DFT results

the gas-phase dissociation SnCpCl3 → SnCl3 + Cp
functional: B2GP-PLYP-D3(BJ)//ωB97X-D3(BJ)
remark: not checked against measurements
dissociation energy at 0 K: 2.33 eV

gas-phase dissociation Si(OMe)3(OiPr) → Si(OMe)3 + OiPr
functional: PBE0-D3(BJ)//ωB97X-D3(BJ)
remark: not checked against measurements
dissociation energy at 0 K: 5.12 eV